{"compound": "ZnO in the flat-layer P6_3/mmc-type hexagonal structure (planarity imposed), 8.33% of cation sites occupied by Ca", "system": "epitaxially strained to the (0001) plane of the wurtzite phase at +3% biaxial strain, single Zn₄₄Ca₄O₄₈ SQS", "method": "r²SCAN+rVV10", "remark": "not checked against measurements", "relative energy (wurtzite film = 0) [meV per formula unit]": 92.0}
{"compound": "layered hexagonal (flat-constrained) AlN anion-doped with O on 6.25% of anion sites and charge-compensated by vacancies on 2.08% of cation sites", "system": "clamped to the wurtzite phase's (0001) plane at -2% biaxial strain, Al47N45O3 cell", "method": "HSE06 on r²SCAN+rVV10 geometries", "remark": "not checked against measurements", "relative energy (wurtzite film = 0) [meV per formula unit]": 562.1}
{"compound": "layered hexagonal (held flat) AlN with Y on 33.3% of the cation sites", "system": "clamped to the wurtzite phase's (0001) plane at +2% biaxial strain, one quasi-random Al32Y16N48 cell", "method": "r²SCAN+rVV10", "remark": "not checked against measurements", "relative energy (wurtzite film = 0) [meV per formula unit]": 236.6}
{"compound": "layered hexagonal (held flat) AlN with Ca on 8.33% of the cation sites and Ti on 8.33% of the cation sites", "system": "clamped to the wurtzite phase's (0001) plane at -3% biaxial strain, one quasi-random Al40Ca4Ti4N48 cell", "method": "GGA-PBEsol", "remark": "not checked against measurements", "relative energy (wurtzite film = 0) [meV per formula unit]": 566.6}
{"compound": "GaN in the flat-layer P6_3/mmc-type hexagonal structure (planarity imposed), 33.3% of cation sites occupied by Lu", "system": "epitaxially strained to the (0001) plane of the wurtzite phase at -2% biaxial strain, single Ga₃₂Lu₁₆N₄₈ SQS", "method": "GGA-PBEsol", "remark": "not checked against measurements", "relative energy (wurtzite film = 0) [meV per formula unit]": 422.9}